DFT results

According to PBEsol, Y3BiO4Se2 (Amm2) has a cell length a of 5.385 angstrom, a cell length b of 5.389 angstrom, a unit-cell parameter c of 11.97 angstrom, a density of 6.669 g cm⁻³, an average nearest-neighbor distance of 2.417 angstrom and an average nearest-neighbor distance around Se (CN = 20) of 3.485 angstrom.
According to LDA, trigonal Hf3TiSi2C6 (P31m) has a cell length a of 6.082 angstrom and a unit-cell parameter c of 4.769 angstrom.